DFT-HSE06 gives the Re_Si defect in 4H-SiC (lowest-energy configuration for each charge state) (remark: not checked against measurements) a relaxation volume in charge state +1 with the Fermi level at the valence band maximum of 6.0 Å3, an Ω_rel for q = +1 with EF at the conduction-band minimum of 6.3 Å3, a dE_f/dε_∥ ((001) biaxial strain, tension positive, charge state +1, EF = E_VBM) of -214 meV/% and a strain coefficient of the formation energy for uniaxial stress along [100], tension positive, charge state q = +1, EF = VBM of -85 meV/%.